DFT results

| Crystal | Space group | Theory | CIELAB lightness | CIELAB red-green coordinate a* | CIELAB b* | CIELAB chroma C* |
|---|---|---|---|---|---|---|
| Y3SiS2 | Immm | DFT (r2SCAN) | 62 | 1 | 1 | 1 |